DFT results

At the DFT-r2SCAN level, the Nb-vacancy pair (Nb_{Hf}–V_{O}) in m-hafnium(IV) oxide (at the O site with 3 Hf neighbors (average distance 2.08 Å), spin moment 1 μB in the -2 charge state and 2 μB in the -3 charge state, with the -2 charge state in a metastable structure) (remark: the spin is unsure; from an extrapolated curve; such values missed their lab check) shows a relaxation energy (charge -3, from the geometry of charge -2) of 0.80 eV and a Huang Rhys factor (charge -3, from the geometry of charge -2) of 26.
At the ωB97M-V/SMD//B3LYP-D4 level, the second transition state in the aqueous cleavage of the Si-Si bond of Si(SiH3)F2-SiH3 (a cluster model of silicon) by HF (2 further explicit waters, etchant at 1 mol/L, associative path; at this point: Si-Si breaks and H transfer) shows a Si-Si Wiberg bond order (bond to the leaving group) of 0.33, an intrinsic atomic orbital charge on the central Si of 1.54 e and an intrinsic atomic orbital charge on the leaving Si of -0.15 e.
At the DFT-HSE06 level, host Zn-O bond close to the interface of an amorphous Al2O3 film on amorphous InGa3Zn2O8 (1.6 Å into the amorphous InGa3Zn2O8 from interface 1, total charge 0, reaction: Zn-O + H2O → Zn-OH + H-O) (remark: one path at one site in one model; the bonds that change differ from those named; not checked against measurements) shows a forward barrier of 0.83 eV, a reverse barrier of 0.48 eV and a reaction energy (final less initial state) of 0.35 eV.
At the HSE06 on r²SCAN geometries level, an O atom (bonded to 1 Ga and 2 Zn; 2.83 Å from the defect) at an O vacancy holding one H (charge +1; as H on metal; the missing O was bonded to 2 Ga and 2 Zn; nearest metals Ga at 1.8 Å, Ga at 2.3 Å, Zn at 2.3 Å, Zn at 2.5 Å and Zn at 3.2 Å) in amorphous In-Ga-Zn oxide (In:Ga:Zn = 1:3:6) (remark: such values missed their lab check; a learned potential made the glass) shows a quadrupole coupling C_Q of ¹⁷O of 5.04 MHz.
According to DFT-HSE06, polar orthorhombic (Pca21) HfO2 with Cd on 9.38% of the cation sites and compensating vacancies on 4.69% of the O sites (stress-free, one quasi-random Hf29Cd3O61 cell) has a mean static permittivity (at fixed strain) of 22.6, a static permittivity along the long axis a (at fixed strain) of 20.0, a static permittivity along b (at fixed strain) of 22.5 and a static permittivity along the polar axis c (at fixed strain) of 25.1.
According to HSE06 + a hydrogenic model with r²SCAN's band mass, a Cu interstitial defect in romarchite (tin(II) oxide) (remark: an unsure finite-size correction; a lower state may be missing; less sure for a partly filled d or f shell; this method missed its lab check) has a transition level above valence band (+1/0) of 0.33 eV and a transition level below conduction band (+1/0) of 0.01 eV.
According to HSE06-D3(BJ)//r²SCAN+rVV10 with a CCSD(T) cluster correction, the etch step (*O)2SiF2 + CHF3(g) → (*O)SiF3 + *OCHF2 (CHF3 breaking the Si-O back bond; once the site has reacted with 1 HF) on amorphous SiO2 with 4.1 OH per nm² (at the Si that starts bonded to F at 1.57, F at 1.58, O at 1.60 and O at 1.61 Å, whose 1.61 Å bond breaks, 1.45 nm² cell) (remark: not checked against measurements; one patch of a glass that a learned potential made; one site of one small amorphous model; the surface is metastable, as it has a lower form) has an adsorption energy before reaction (negative if bound) of -0.33 eV and a reaction energy (from the separated reactants to the product) of -0.33 eV.
At the B2GP-PLYP-D3(BJ)//ωB97X-D3(BJ) level, the gas-phase dissociative electron attachment e⁻ + SnF4(CO) → SnF3(CO) + F⁻ (remark: not checked against measurements) shows a thermochemical threshold energy at 0 K of 1.28 eV.
According to LAK + Landauer transport, the asymmetric 33.3° tilt grain boundary about [111], (-1 7 -6)/(-2 3 -1) in fcc Rh (remark: the same calculation in r2SCAN missed its lab check) has a specific resistance of 0.474 fΩ m², a mean electron reflection probability of 52.5 % and a Landauer conductance per area of 1.108 ×10¹⁵ S/m².
At the r²SCAN-D4/SMD//B3LYP-D4 level, the aqueous cleavage of the Si-N bond of Si(NH2)2(OH)-NHSiH3 (a cluster model of silicon nitride) by H2O2 (keeping its O-O bond) (3 added explicit waters, c(etchant) = 1 mol/L, along the associative path) (remark: this method missed its lab check; in ωB97M-V/SMD it lies below a neighboring minimum, so is no barrier from that side) shows a Gibbs energy of the second transition state relative to the separated reactants (H transfer, 25 °C) of 2.5 kJ/mol.
According to r²SCAN with HSE06 band edges, O-site F in monoclinic hafnium zirconate (HfZrO4) [No. 4] (chemically ordered alloy, host site 2a with 2 Zr/1 Hf/1 O coordination, d_avg = 2.21 Å, in the growth limit that most favors the defect, μ_F = -4.97 eV and μ_O = -5.42 eV vs. the elements) (remark: not checked against measurements) has a formation energy with Fermi level at valence band top (charge +1) of -4.21 eV, a formation energy with Fermi level at valence band top (charge -1) of 6.16 eV and a formation energy with Fermi level in mid gap of -1.36 eV.
According to DFT-HSE06, a vacancy of O next to interstitial H in Si2N2O [Cmc21] (charge -2, spin 1/2, about C1 symmetry) has a net spin on all the H atoms of 0.04 electrons, a net spin on all the N atoms of 0.25 electrons, a net spin on all the O atoms of 0.07 electrons and a net spin on all the Si atoms of 0.64 electrons.
According to DFT-r2SCAN, silicon at the coincidence interface joining the (111) face of copper to the tantalum-terminated (0001) face of trigonal Ta2N (1 solute per 0.72 nm², 13:9 surface unit cell match, twist angle 13.9°, Ta2N strain -1.2% and -1.2%) (remark: not checked against measurements; an idealized interface, with no sites tried inside the Ta2N) has a segregation energy from a substitutional site in bulk Cu (negative if bound) (most stable site) of -0.45 eV.
At the harmonic transition-state theory on r²SCAN+rVV10//rev-vdW-DF2 level, the reaction WOF4* + SiH3* → WOF3* + SiH3F* on the Si-terminated tetragonal WSi2(112) surface (remark: the same calculation in rev-vdW-DF2 missed its lab check on barriers; the path may rise further; only an estimate, as no saddle converged) shows a log10 of the forward rate constant in s⁻¹ (200 °C, per site at unit coverages) of 10.4, a log10 of the forward rate constant in s⁻¹ (300 °C, per site at unit coverages) of 10.5, a log10 of the forward rate constant in s⁻¹ (400 °C, per site at unit coverages) of 10.5 and a log10 of the backward rate constant in s⁻¹ (300 °C, per site at unit coverages) of -1.2.
At the rev-vdW-DF2//r²SCAN+rVV10 level, the removal of one surface atom as SO(g) on monolayer MoS2 with 2.9 S atoms per nm² each replaced by 2 O (1.40 nm² surface cell) (remark: not checked against measurements; a rebuilt layer, which a real surface needn't reach; an upper bound; its electronic state is in doubt; this coverage is unstable against its neighbours, or a lower structure was missed) shows a removal energy (at the easiest site found, with any ligands taken from the surface) of 1.19 eV.
According to DFT-r2SCAN, slip along [100] on the (011) plane of tetragonal moly disilicide (MoSi2) [No. 139] (cut at d = 0.95 Å, normal strain ε⊥ = −3% (tension positive), with the work term of the constant normal stress included) (remark: not checked against measurements) has a unstable stacking fault energy (relaxed only along the normal) of 2472 mJ/m², a fraction of the slip at the energy's maximum (relaxed only along the normal) of 0.5 and a greatest restoring stress (relaxed only along the normal) of 25.91 GPa.
According to scalar-relativistic PBE0, an isolated pair of neutral Ge and Hf atoms (lowest electronic state found, classical scattering by the repulsive part of the potential, by centre-of-mass energy) (remark: not checked against measurements) has a momentum-transfer cross section (at 100 eV) of 4.56 Å², a momentum-transfer cross section (at 300 eV) of 2.91 Å², a momentum-transfer cross section (at 1000 eV) of 1.65 Å² and a momentum-transfer cross section (at 3000 eV) of 0.927 Å².
According to DFT-HSE06, the Al-F pair (Al_{Ga}–F_{i}) in monoclinic indium gallium zinc oxide (InGaZnO4) [No. 10] (Ga and Zn ordered in rows, charge 0, spin 1/2, about C1 symmetry, nucleus: O with 1 Ga at 1.87 Å and 2 Zn at 1.99 to 2.01 Å, 2.34 Å from the atom with the most spin) has a net p spin on the atom (in its PAW sphere) of 0.197 electrons.
At the CCSD(T)//PBE0-D3(BJ) level, the gas-phase reaction [NbF5]2 → 2 NbF5 (remark: not checked against measurements) shows a dissociation enthalpy at 298 K of 104.3 kJ/mol.
At the PBEsol on HSE06 geometries level, the vacancy-H pair (V_{N}–H_{i}) in w-aluminium nitride (charge -1, spin 1/2, about C1 symmetry, nucleus: Al with 1 H at 1.65 Å and 3 N at 1.94 to 1.96 Å, 3.08 Å from the atom with the most spin, mean of 2 alike) shows a quadrupole coupling eQVzz/h of ²⁷Al of 8.76 MHz and a net spin on the atom (in its Voronoi cell) of 0.109 electrons.
According to LAK + Landauer transport, substitutional Ni on Ru sites at the Σ3 (111)[1-10] STGB in CsCl-structured RuAl (solute coverage of 1.62 nm⁻²) (remark: the same calculation in r2SCAN missed its lab check on pure metals' clean boundaries; the solute hardly binds there; the solute's site lies off the boundary plane; may not be converged) has a specific resistance added to the clean boundary's of -0.15 fΩ m², a specific resistance of 1.38 fΩ m², a mean electron reflection probability of 65.6 % and a Landauer conductance per area of 0.4764 ×10¹⁵ S/m².
At the r²SCAN+rVV10 + harmonic transition-state theory level, the sulfur vacancy (V_S) close to the interface of single-layer MoS2 with h-BN (1.5 Å into the monolayer MoS2 from interface 1, total charge +1, reaction: H in the S vacancy → the vacancy + H on a nearby anion) (remark: one path at one site in one model; may include a change elsewhere in the stack; only H's modes are counted; no tunnelling; not checked against measurements) shows a kinetic isotope effect on the forward rate, hydrogen over deuterium (at 125 °C) of 1.0, a kinetic isotope effect on the forward rate, hydrogen over deuterium (at 400 °C) of 1.2, a kinetic isotope effect on the reverse rate, hydrogen over deuterium (at 125 °C) of 2.9 and a kinetic isotope effect on the reverse rate, hydrogen over deuterium (at 400 °C) of 1.9.
According to r²SCAN+rVV10, a 6-atom cobalt nucleus on the clean NiAl(110) surface (lowest-energy isomer identified, without surface reaction) (remark: this method missed its lab check; the reference is hcp Co, though this method puts fcc lower) has an energy per atom relative to the bulk metal of 0.95 eV.
At the PBE0-D3(BJ) on r²SCAN+rVV10 geometries level, the reaction Si-H + H2O → Si-OH + H2 of one molecule with one Si-H bond in a-SiC:H with 42 at.% H (modeled as Si40C44H60) (at one typical bond of length 1.48 Å, where the Si under attack is bound to H at 1.48 Å and three C at 1.92, 1.93 and 2.03 Å, and the departing H to 1 Si) (remark: barely checked against measurements; the glass is a bond-switching model; probably about 0.2 eV too low, to judge by coupled cluster on molecules) shows a transition-state energy (relative to the free gas and the empty glass) of 1.92 eV and an activation barrier (from the molecule's lowest state beside the bond) of 2.07 eV.
According to r²SCAN+rVV10, a Si atom (in SiH2; bonded to 2 H, and to F and Al of the surface) of reacted SiH2 (turned into FH2Si (with F from the slab, on Al)) on fluorinated (0001) surface of α-Al2O3 with a bridging F density of 15.3 nm⁻² (0.73 nm⁻² coverage) (remark: other products may be lower) has a bond length Si-H of 1.48 Å, a bond length Si-F (to the surface) of 1.61 Å, a bond length Si-Al (to the surface) of 2.60 Å and a height above the adsorbate-free surface's top heavy atom of 1.4 Å.
At the r²SCAN on HSE06 geometries level, a W interstitial defect in c-elemental silicon (charge +1, spin 1/2, about C3v symmetry, nucleus: Si with 4 Si at 2.34 to 2.35 Å, 4.84 Å from the atom with the most spin) (remark: sensitive to the k-mesh) shows a net spin on the atom (in its Voronoi cell) of 0.050 electrons.
According to transition-state theory on rev-vdW-DF2//r²SCAN+rVV10, aniline adsorbed on fully H-covered 4H-SiC(0001) with one adatom on each top Si site (0.98 nm² supercell) (remark: not checked against measurements; on the hexagonally stacked one of this polytype's two terraces) has a log10 of the rate constant of molecular desorption in s⁻¹ (150 °C) of 12.6.
According to rev-vdW-DF2, an adsorption layer of CN on the (10-11) facet of epsilon-phase TaN with nitrogen termination (surface cell area 1.12 nm²) (remark: the surface itself rearranges; a forced packing, past saturation) has a work function (12.5 per nm²) of 8.64 eV and a mean Bader charge per adsorbate (12.5 per nm²) of -0.40 e.
According to LC-ωPBE-D3(BJ)/SMD//B3LYP-D4 with no outer waters, the aqueous conversion of [Zr(C3H4O3)(OH)2(H2O)3] (distorted pentagonal bipyramidal, singlet, ligand bound by 1 alcohol O and 1 carboxyl O) to [Zr(C3H4O3)(OH)2(H2O)2] (octahedral, singlet, ligand bound by 1 alcohol O and 1 carboxyl O) (balanced by liquid water; ligand, in any protonation state: L-lactate) (remark: not checked against measurements) has a standard Gibbs energy change at 25 °C of -15.6 kJ/mol.
At the rev-vdW-DF2 level, atomic N/Mo(110), clean surface (adsorbate density 0.89 nm^-2) (remark: the same calculation in r2SCAN+rVV10 missed its lab check) shows an adsorption energy (negative if bound) of -6.96 eV and an adsorption energy (against half a free N2 molecule) of -1.80 eV.
According to binary-encounter-Bethe (BEB) theory on Hartree-Fock orbitals with an ωB97M-V threshold, gaseous Mg(iPr-amd) (name: (N,N'-diisopropylacetamidinato)magnesium) (remark: not checked against measurements) has a total electron-impact ionization cross section at 50 eV of 25.8 Å², a total electron-impact ionization cross section at 70 eV of 27.1 Å², a total electron-impact ionization cross section at 100 eV of 26.2 Å², a total electron-impact ionization cross section at 200 eV of 20.6 Å², a total electron-impact ionization cross section at 500 eV of 12.0 Å² and a total electron-impact ionization cross section at 1000 eV of 7.25 Å².
According to rev-vdW-DF2, TiI3 adsorbed on an aluminum-terminated γ-TiAl(110) slab has a shortest bond from adsorbate Ti to surface Ti of 2.68 Å, a shortest bond from adsorbate Ti to surface Al of 2.87 Å, a shortest bond from adsorbate I to surface Al of 2.81 Å and a longest Ti-I bond length within the adsorbate of 2.78 Å.